First-principles data

compound & space group & case & method & remark & result & experimental value \\
\hline
Sr4HfTiZr2O12 & P4/m, no. 83 & - & MACE-MPA-0 (machine-learned potential) & - & ω_max(Γ) of the simulation cell 809.3 cm^-1 & - \\
ordered In0.25Ga0.75N & P3m1, no. 156 & point defect Mn(Ga) (site 2 of 3), 16.7% Mn & DFT-PBEsol & - & lattice parameter along the a axis 3.265 Å; lattice parameter c 10.68 Å; mean dopant-site bond length (CN = 4) 1.958 Å & - \\
Pb12S10TeSe & C2/m, no. 12 & - & WC & doubtful: it includes the strain energy of another functional's geometry & energy of mixing ΔE_mix (reference states: Pb6S5Se and Pb6S5Te, both in space group P2/m) 0.994 meV per atom & - \\
IrO2 & P42/mnm & N substituting for O, 1 in 16 & DFT-r2SCAN & - & ΔE_sub 1.92 eV & - \\
rock-salt NaCl & Fm-3m & (110) surface, 4.0 Å film & PET-OMat-S (machine-learned potential) & - & surface energy per unit area 0.27 J/m^2 & NaCl (Fm-3m): surface energy = 0.3 J/m² (experimental) \\
PtPdSi2 & P21/m & Cd substituting for Pd, under -3% of biaxial strain in the (010) plane (on the ordered crystal's own axes), 1 in 8 & DFT-PBEsol & - & ΔE_sub 2.99 eV & - \\
(11-20)-oriented SrCuSb surface & P6_3/mmc, no. 194 & 4.5 Å film & DFT-r2SCAN & - & electron affinity χ 2.62 eV & - \\
(010)-oriented Tl2BiSbSe4 surface & C2/m, no. 12 & 4.2 Å film & DFT (LDA) & - & electron affinity χ 3.57 eV & - \\
(010)-oriented marcasite-type OsP2 surface & Pnnm, no. 58 & 8.8 Å film & DFT-r2SCAN & - & ionization energy 5.39 eV & - \\
Ba2SrZrTi2O9 & P-3m1, no. 164 & - & MACE-MPA-0+D3(BJ) (machine-learned potential) & - & E_form -3.37 eV per atom & - \\
YScTaNbO8 & P2, no. 3 & - & r2SCAN+rVV10 & doubtful: it includes the strain energy of another functional's geometry & energy of mixing ΔE_mix (reference states: YScNb2O8 and YScTa2O8, both in space group P2) 0.686 meV per atom & - \\
PtPdGeSi & Pmc2_1, no. 26 & - & DFT-PBEsol & - & lattice parameter along the a axis 3.589 Å; unit-cell edge length b 6.090 Å; lattice parameter c 5.624 Å; calculated density 10.87 g/cm^3; average nearest-neighbor distance 2.456 Å; shortest interatomic distance d_min 2.430 Å & - \\
Cu2SnS3 & Cc & (010) surface, 11.4 Å film & DFT-PBE & doubtful: it includes the strain energy of another functional's geometry & surface energy per unit area 0.46 J/m^2 & - \\
Hf3ZrSn4S16 & P2/m, no. 10 & - & DFT-r2SCAN & - & CBM effective mass 0.25 m₀ & - \\
Hf3GeO8 & P-43m, no. 215 & neutral point defect F(i), 24-atom cell, from the pure elements & DFT (LDA) & doubtful: it includes the strain energy of another functional's geometry & formation energy 0.13 eV & - \\
HfZrNbTe6 & Cm, no. 8 & atomically thin sheet, 1 layer & PBE+D3(BJ) & - & E_form -0.53 eV per atom & - \\